Formula, Symmetry, Method, Volume-normalized absorption cross section of a small nanosphere in water (400–700 nm) [μm²/μm³], Volume-normalized absorption cross section of a small nanosphere in water (700–1350 nm) [μm²/μm³]
MnHgTe₂, "R3m, No. 160", r2SCAN+rVV10, 20, 6.8